Computed values

[r2SCAN] Mg8In (space group I4/mmm), neutral N interstitial, 27-atom cell: maximum host-atom displacement = 0.091 angstrom
[r2SCAN+rVV10] Mn2Cl2BrI (space group Cm), neutral Mn interstitial, 24-atom cell: maximum host-atom displacement = 0.318 angstrom
[r2SCAN] Cd₄HfSnO₈ (cadmium hafnium tin oxide) (space group No. 10), neutral native cadmium interstitial, periodic cell with 28 atoms: maximum host-atom displacement = 0.322 angstrom
[HSE06] CsNaPbF₆ (cesium sodium lead fluoride) (space group No. 149), neutral native fluorine interstitial, periodic cell with 27 atoms: maximum host-atom displacement = 1.101 angstrom
[r2SCAN] Ba₃Au₂Ge₄ (barium gold germanide) (space group No. 12), neutral helium interstitial, periodic cell with 27 atoms: maximum host-atom displacement = 0.258 angstrom
[r2SCAN] Ta7Ir (space group Pm-3), neutral O interstitial, 32-atom cell: maximum host-atom displacement = 0.128 angstrom
[r2SCAN] Ga4GeSiO10 (space group P-1), neutral H interstitial, 32-atom cell: maximum host-atom displacement = 0.216 angstrom
[r2SCAN] C₃GeSi (space group No. 8), neutral missing germanium atom (site 1 of 2), periodic cell with 50 atoms: maximum host-atom displacement = 0.325 angstrom
[HSE06] MgZn5S5Se (space group R3m), neutral Se interstitial, 48-atom cell: maximum host-atom displacement = 1.439 angstrom
[r2SCAN] CaLa9Y2 (space group P4/mmm), neutral Y interstitial, 24-atom cell: maximum host-atom displacement = 2.167 angstrom
[r2SCAN] BeZnS₂ (beryllium zinc sulfide) (space group No. 33), neutral copper interstitial, periodic cell with 32 atoms: maximum host-atom displacement = 0.108 angstrom
[r2SCAN] ordered Sn₀.₅Si₃.₅C (space group No. 8), neutral missing carbon atom (next to 2 Si), periodic cell with 30 atoms: maximum host-atom displacement = 0.294 angstrom